DFT results

When the aqueous species Zn(C4H13N3)(H2O)3²⁺ (octahedral, singlet, ligand bound by 3 amine N; ligand, in any protonation state: diethylenetriamine) is calculated with B3LYP-D4/C-PCM with 12 explicit outer waters, the average Zn–N(amino) bond distance is 2.147 angstrom, the mean zinc–oxygen distance for inner-sphere water ligands is 2.210 angstrom, the number of H-bonds donated by the solute to the outer waters is 8 and the number of H-bonds accepted from outer-shell waters is 2.